First-principles data

| compound | space group | functional | volume [Å³ per atom] |
|---|---|---|---|
| CuBS2 | I-42d | DFT (r2SCAN) | 14.0 |